Simulation summary

HSE06 (partly with r²SCAN force constants) + T-matrix and Boltzmann transport run on ZnInGaO4 (indium gallium zinc oxide) (R3m, No. 160), point defect Ti_Zn, ordered host, 1×10²⁰ defects per cm³ in charge state +2, excluding free-carrier scattering (remark: the same calculation in r2SCAN missed its lab check on dopants that give free carriers; the defect's scattering is probably a little low; the real, disordered material conducts heat much less well) finished: mean defect-induced phonon scattering rate at 0.5 THz = 0.021 ns⁻¹, mean defect-induced phonon scattering rate at 1 THz = 0.36 ns⁻¹, mean defect-induced phonon scattering rate at 1.5 THz = 2.4 ns⁻¹, mean defect-induced phonon scattering rate at 2 THz = 18 ns⁻¹, mean defect-induced phonon scattering rate at 3 THz = 58 ns⁻¹, mean defect-induced phonon scattering rate at 4 THz = 50 ns⁻¹
r2SCAN meta-GGA run on amorphous In-Ga-Zn oxide (In:Ga:Zn = 5:1:6), Ga atom (bonded to 4 O; 3.94 Å from the defect) at interstitial H (charge +1; as a hydroxyl; nearest metals Zn at 2.3 Å, In at 2.4 Å, In at 2.5 Å, Zn at 2.6 Å and In at 3.0 Å) (remark: such values missed their lab check; a learned potential made the glass) finished: quadrupole interaction constant C_Q of the ⁷¹Ga nucleus = 18.7 MHz, electric-field-gradient (EFG) asymmetry η = 0.06